Computed values

Calculations on the N-vacancy pair (N_{O}–V_{Al}) in theta-aluminum oxide (charge -3, spin 1/2, on the Al site with 4 O at a mean 1.77 Å and the O site with 3 Al at a mean 1.83 Å, about Cs symmetry, nucleus: O with 4 Al at 1.78 to 2.06 Å, 2.56 Å from the atom with the most spin) with HSE06 yield a net p spin on the atom (in its PAW sphere) of 0.014 electrons.